Simulation summary

[r2SCAN meta-GGA] Rh2O3(III)-type indium oxide: energy separation ΔE to the next valence band = 0.00 eV
[r2SCAN meta-GGA] ordered Hf2.5Zr2.5Sn3 in Amm2: mean atoms-in-molecules (AIM) basin volume for Hf = 17.4 Å^3, mean atoms-in-molecules (AIM) basin volume for Zr = 19.2 Å^3, mean atoms-in-molecules (AIM) basin volume for Sn = 28.9 Å^3
[r2SCAN meta-GGA] PtWTi2 in P4/mmm: N_3d(E_F) of Ti in states/(eV·Ti atom) = 0.56, N_5d(E_F) of W in states/(eV·W atom) = 0.84, N_5d(E_F) of Pt in states/(eV·Pt atom) = 0.25
[r2SCAN meta-GGA] Rh5B2 in C2/c: avg. Bader charge (Rh) = -0.05 e, avg. Bader charge (B) = 0.12 e
[r2SCAN+U] Cs2Mn(AsO4)(CO3) in P21/m: nearest-neighbour bond length d(C–O) = 1.23 angstrom, nearest-neighbour bond length d(As–O) = 1.67 angstrom, nearest-neighbour bond length d(Mn–O) = 1.88 angstrom, nearest-neighbour bond length d(Cs–O) = 2.83 angstrom
[r2SCAN meta-GGA] Ni3S in C2: product of resistivity and electron mean free path along the least favourable axis = 21.8 ×10⁻¹⁶ Ω m², current spin polarisation P = 23 %
[r2SCAN meta-GGA] SnRhRuTi in F-43m: interband imaginary permittivity ε″ at 0.5 eV = 26, interband imaginary permittivity ε″ at 0.75 eV = 23, interband imaginary permittivity ε″ at 1 eV = 18, interband imaginary permittivity ε″ at 1.25 eV = 9.3, interband imaginary permittivity ε″ at 1.5 eV = 15, interband imaginary permittivity ε″ at 2 eV = 20
[r2SCAN+U] Cr2Ba2RbF11 in I4/mmm: magnetic moment per atom = 0.0 Bohr magnetons per atom